Computed values

* Al2 C1 O1 (Ima2, No. 46), (010) surface, 7.8 Å film: DFT (r2SCAN) EA 3.41 eV